First-principles data

Q: What does WC give for the (11-20) face of Co1 Mn1 (P-6m2) (t_film = 6.1 Å) (remark: doubtful)?
A: The magnetization M is 0.79 μB per atom.

Task: estimate the WC result for cerium hexaboride (CeB6) (Pm-3m).
Answer: magnetization M 0.19 μB per atom

Q: What does PBEsol give for In4 Ni1 O8 Zn1 (F-43m)?
A: The magnetization M is 0.14 μB per atom.

Q: What does PBEsol give for a thin film exposing the (100) face of ordered NiGe0.5Si0.5 (thickness ~9 Å, V replacing the outermost Ge atoms)?
A: The magnetization M is 0.25 μB per atom.

Q: What does PBE give for Al2 F9 Fe1 (P-3m1)?
A: The magnetization M is 0.42 μB per atom.

Task: estimate the PBEsol result for Co2 Ni1 V1 (R-3m).
Answer: magnetization M 0.16 μB per atom

Task: estimate the LDA result for the (110) face of Ag1 Al2 Co1 (P4/mmm) (t_film = 8.1 Å).
Answer: magnetization M 0.00 μB per atom

Task: estimate the LDA result for a two-dimensional structure of Br1 P1 V1 (P6_3mc) (1L).
Answer: magnetization M 0.09 μB per atom